| formula | symmetry | system | theory | average transverse strain [%] |
|---|---|---|---|---|
| tetragonal BaMgZnGa2 | I-4m2 | -1% uniaxial strain along [110] | r²SCAN | 0.246 |
| tetragonal NaLiRaSnSe4 | I-4 | +2.4% uniaxial strain along [001] | r²SCAN | -0.578 |
| rhombohedral Ca2SSe | R-3m | +1.5% uniaxial strain along [0001] | r²SCAN | -0.373 |
| rhombohedral YSc5AlN7 | R3m | -3% uniaxial strain along [1-100] | r²SCAN | 0.683 |
| rhombohedral Pb3SnSTe3 | R3m | -1% uniaxial strain along [0001] | HSE | 0.273 |
| rhombohedral Cd5SSeTe3 | R3m | +0.8% uniaxial strain along [0001] | HSE | -0.234 |
| rhombohedral Ga3AlN4 | R3m | +1.6% uniaxial strain along [11-20] | HSE | -0.400 |
| trigonal Ga4NP2Sb | P3m1 | -1% uniaxial strain along [1-100] | r²SCAN | 0.296 |
| trigonal ScGaAl2N4 | P3m1 | -1% uniaxial strain along [0001] | r²SCAN | 0.261 |
| MgHg2ZnSe4 | R3m | +2.4% uniaxial strain along [0001] | r²SCAN | -0.726 |
| InGa4P3As2 | R3m | +1.5% uniaxial strain along [11-20] | HSE | -0.342 |
| trigonal BaTiNb2O8 | P-3m1 | -1.5% uniaxial strain along [11-20] | r²SCAN | 0.525 |
| tetragonal NiPtAl2 | P4/mmm | +1.6% uniaxial strain along [001] | r²SCAN | -0.678 |
| tetragonal ZrNbSe4 | I-4m2 | -0.5% uniaxial strain along [001] | GGA-PBEsol | 0.026 |
| trigonal Te4As3PI4 | P3m1 | +2.4% uniaxial strain along [1-100] | r2SCAN+D3(BJ) | -0.636 |
| Zr3N2 | R-3m | -1.2% uniaxial strain along [1-100] | r²SCAN | 0.307 |
| trigonal Ga3Al3P2Sb4 | P3m1 | -1.5% uniaxial strain along [11-20] | r²SCAN | 0.357 |
| Zr2Pt2GaSb | I-42d | +2.4% uniaxial strain along [110] | r²SCAN | -0.681 |
| MoVTe4 | P-6m2 | -1.5% uniaxial strain along [1-100] | r2SCAN+rVV10 | 0.355 |
| Cu2Sb-type manganese aluminum germanide | P4/nmm | -1% uniaxial strain along [001] | r²SCAN | 0.254 |
| trigonal Ga3PAs2 | P3m1 | +0.5% uniaxial strain along [0001] | r²SCAN | -0.083 |
| hexagonal Ta3AlC2 | P6_3/mmc | +0.5% uniaxial strain along [1-100] | r²SCAN | -0.119 |
| tetragonal Ga2Se2Te | I4_1md | -0.5% uniaxial strain along [001] | r²SCAN | 0.081 |
| MgInAlO4 | R3m | +1% uniaxial strain along [0001] | r²SCAN | -0.288 |